DFT results

MnPd₂Au₉ (space group P4/mmm); DFT (r2SCAN); resistivity times mean free path along worst axis: 14.7 ×10⁻¹⁶ Ω m²; spin polarisation of current: 20 %
Ca₂Au₃Bi (space group Pmm2); DFT (r2SCAN); mean Bader basin volume (Ca): 14.1 Å³; mean Bader basin volume (Au): 28.0 Å³; mean Bader basin volume (Bi): 33.4 Å³
Ca₂Ni₄CuGe₃ (space group P-4m2); DFT (r2SCAN); formation energy: -0.44 eV/atom
ScZr₂In₃ (space group Cmmm); DFT (r2SCAN); elastic constant (C44): 76.3 GPa; elastic constant (C55): 77.0 GPa; elastic constant (C66): 45.8 GPa
Sc₄AuAsTe₂ (space group P2/m); DFT (r2SCAN); resistivity times mean free path along worst axis: 29.0 ×10⁻¹⁶ Ω m²
Na₂LiUBr₆ (space group P2₁/c); r2SCAN+U; electrons per atom (filled shells, U 6d): 1.7; electrons per atom (filled shells, U 5f): 3.2; band centre from the valence band top (filled shells, U 5f): -0.11 eV; electrons per atom (filled shells, Br 4p): 5.5; band centre from the valence band top (filled shells, Br 4p): -3.38 eV
Mg4GaSn2 (space group I4/mmm); DFT (r2SCAN); nearest neighbours (Mg–Ga): 3.00 Å; nearest neighbours (Mg–Sn): 3.00 Å
La₂CoIrN (space group P4/mmm); DFT (r2SCAN); states at the Fermi level: 0.36 per eV per atom
ThSe₂Cl₂ (space group C2/m); r2SCAN+rVV10; mean Bader basin volume (Th): 20.1 Å³; mean Bader basin volume (Se): 32.5 Å³; mean Bader basin volume (Cl): 30.2 Å³
CaEuAu₂Ge₂ (space group Imm2), 151Eu Mössbauer parameters; DFT (r2SCAN); isomer shift against EuF3 (Eu): -9.1 mm/s; quadrupole coupling (Eu): 3.68 mm/s; field gradient Vzz (Eu): 2.93 ×10²¹ V/m²; field gradient's asymmetry (Eu): 0.02
Sc6BS5 (space group C2/m); DFT (r2SCAN); shear modulus: 71.5 GPa; Young's modulus: 174 GPa; Poisson ratio: 0.21; density: 3.51 g/cm³; hydrostatic bulk modulus: 102 GPa; universal anisotropy index: 0.25
Na₂TlFeF₆ (space group R3); r2SCAN+U; computed least direct gap: 3.26 eV; computed band gap with spin-orbit coupling: 3.22 eV
VSe₂ (space group P6₃/mmc); r2SCAN+rVV10; states at the Fermi level per eV per atom of its element (V 3d): 0.55; states at the Fermi level per eV per atom of its element (Se 4p): 0.051
Ba₂In₃Sn (space group Cm); DFT (r2SCAN); interband ε2 (3 eV): 17; interband ε2 (5 eV): 4.4
Hf₄Zr₃N₈ (space group C2/m); DFT (r2SCAN); interband ε2 (3 eV): 4.5; interband ε2 (5 eV): 4.4
Y₆C₂Bi₃ (space group I4/mmm); r2SCAN+rVV10; nearest neighbours (Y–C): 2.26 Å; nearest neighbours (Y–Bi): 3.21 Å
CrSbO₄ (space group Cmmm); r2SCAN+U; Curie Weiss temperature: -12 K
La3AlC3 (space group Pmma); r2SCAN+rVV10; resistivity times mean free path along worst axis: 58.0 ×10⁻¹⁶ Ω m²
Cu3Rh3Se8 (space group R-3m); DFT (r2SCAN); nearest neighbours (Cu–Se): 2.38 Å; nearest neighbours (Rh–Se): 2.48 Å
La₂Pd₃Al₉ (space group Cmcm); DFT (r2SCAN); formation energy: -0.70 eV/atom
La₂NiPdZn₄ (space group Amm2); DFT (r2SCAN); mean interband ε2 from 800 to 2500 nm: 32
CrGeO4 (space group Cmmm); r2SCAN+U; magnetic moment: 0.33 μB/atom
BaTiO₃ (space group C2/m); DFT (r2SCAN); mean Bader charge (Ba): 1.61 e; mean Bader charge (Ti): 2.24 e; mean Bader charge (O): -1.28 e
RuBr₃ (space group Pmmn); r2SCAN+rVV10; distance to the next valence band: 0.00 eV